1. K<sub>2</sub>MgGeO<sub>4</sub> [I-4]: r²SCAN+D3(BJ) (remark: without LO-TO splitting) highest phonon wavenumber at q = 0 (without LO–TO splitting) 797 cm^-1
2. CaFeCoP<sub>2</sub> [I-4m2]: DFT (PBEsol) (remark: without LO-TO splitting) highest phonon wavenumber at q = 0 (without LO–TO splitting) 405 cm^-1
3. Pb<sub>4</sub>C<sub>3</sub>Ge [I-42m]: DFT (PBEsol) (remark: without LO-TO splitting) highest phonon wavenumber at q = 0 (without LO–TO splitting) 490 cm^-1
4. NbSnS2Se2 [P-6m2]: HSE06+D3(BJ) (remark: without LO-TO splitting) highest phonon wavenumber at q = 0 (without LO–TO splitting) 385 cm^-1
5. YNaO<sub>2</sub> [C2/m]: DFT (PBEsol) (remark: doubtful: it relaxed to a cell whose proportions differ from the given one's by over 8%; without LO-TO splitting) highest phonon wavenumber at q = 0 (without LO–TO splitting) 474 cm^-1
6. Pb<sub>5</sub>Si<sub>2</sub>C [Cmm2]: optB88-vdW (remark: without LO-TO splitting) highest phonon wavenumber at q = 0 (without LO–TO splitting) 929 cm^-1
7. Pb<sub>3</sub>CdTe<sub>4</sub> [Pmmm], (001) biaxial strain, ε = +1%: GFN1-xTB (tight binding) (remark: without LO-TO splitting) highest phonon wavenumber at q = 0 (without LO–TO splitting) 156 cm^-1
8. HfTi<sub>2</sub>In [Pmmm]: DFT (PBEsol) (remark: without LO-TO splitting) highest phonon wavenumber at q = 0 (without LO–TO splitting) 219 cm^-1
9. Ba2SrCaCd [P4/mmm]: PET-OMat-S (machine-learned potential) (remark: without LO-TO splitting) highest phonon wavenumber at q = 0 (without LO–TO splitting) 180 cm^-1
10. In4As3Sb [R3m], -1.5% biaxial strain in the (0001) plane: DFT-LDA (remark: without LO-TO splitting) highest phonon wavenumber at q = 0 (without LO–TO splitting) 225 cm^-1
11. Sn<sub>4</sub>TiS<sub>4</sub>Se<sub>6</sub> [P3m1], (0001) biaxial strain, ε = +2.25%: rVV10 (remark: without LO-TO splitting) highest phonon wavenumber at q = 0 (without LO–TO splitting) 291 cm^-1
12. ordered Mg<sub>0.5</sub>Cd<sub>0.5</sub>Te [P4/mmm]: DFT (r2SCAN) (remark: without LO-TO splitting) highest phonon wavenumber at q = 0 (without LO–TO splitting) 138 cm^-1